Task: estimate the SevenNet-0 (machine-learned potential) result for V2Hf2Si3Ge (#6) (under biaxial strain of +1.6% in the (001) plane).
Answer: mean atomic volume 15.6 Å³/atom

Task: estimate the DFT-LDA result for Ga5P2As2Sb (#44).
Answer: formation energy from the elements -0.30 eV atom⁻¹